First-principles data

Compound	Symmetry	Functional	ΔH_mix relative to MgAgScTe3 (Cm) and CdAgScTe3 (Cm) [meV per atom]
MgCdAg2Sc2Te6	P1	MS0	0.075